Calculated properties

CaAg<sub>2</sub> intermetallic (space group Imma), -2% biaxial strain parallel to (001) by PBEsol => elastic strain energy 3.740 meV atom⁻¹, average in-plane normal stress (+ tensile, − compressive) -1.303 GPa
Ag<sub>5</sub>Ni<sub>3</sub> intermetallic (space group P2/m) by PBEsol => V/N 14.3 Å^3/atom
Co<sub>2</sub>PtFe<sub>8</sub> intermetallic (space group C2/m) by optPBE-vdW (remark: doubtful: it includes the strain energy of another functional's geometry) => formation energy -0.04 eV per atom
BaInAlO<sub>4</sub> (barium indium aluminum oxide) (space group I4mm) by HSE06 => calculated band gap 2.64 eV
Sn<sub>2</sub>Ba<sub>7</sub>Li<sub>2</sub>P<sub>12</sub>O<sub>40</sub> (space group P-1) by r2SCAN (remark: doubtful) => harmonic mean of the directional hole effective masses 4.725 m_e
LuY<sub>3</sub>Te<sub>2</sub>SeS (space group Pm) by HSE06 => electronic density of states near the Fermi level (within about 0.2 eV) 0.257 states/eV per atom
RaO (radium oxide) (space group P6<sub>3</sub>/mmc) by r2SCAN => incompressibility 67 GPa
Ru<sub>7</sub>Ni<sub>3</sub> intermetallic (space group C2/m) by SevenNet-l3i5 (machine-learned potential) => incompressibility 247 GPa
IrRh3 (space group Pm-3m) by RPA@r²SCAN => formation energy 0.01 eV per atom
ordered Zn<sub>0.875</sub>Hg<sub>0.125</sub>Se<sub>0.875</sub>Te<sub>0.125</sub> (space group P3m1), +1% uniaxial strain parallel to [0001] by HSE06 => calculated band gap 1.02 eV
Hf2Fe2In (space group P4/mbm), on the lattice of Ti2Fe2In by PBEsol => ⟨d<sub>NN</sub>⟩ 2.457 Å, mean Hf-site bond distance (CN = 6) 2.567 Å
C11H6ClO3P (space group P-1), at 4.5 GPa by rVV10 => calculated minimum direct band gap 2.112 eV
CClN (space group I4mm), at 3 GPa by r²SCAN+rVV10 => calculated band gap 4.90 eV
CaAl2Te4 (space group I422), +3% biaxial strain in the (110) plane by PBEsol => harmonic mean of the directional hole effective masses 0.490 m_e, elastic strain energy 11.27 meV atom⁻¹, average in-plane normal stress (+ tensile, − compressive) 1.965 GPa
MgTaRuCu intermetallic (space group P4<sub>2</sub>/mmc) by PBEsol => V/N 14.9 Å^3/atom
TaNbZr2Ti4As4 (space group Amm2) by r2SCAN => formation energy -0.87 eV per atom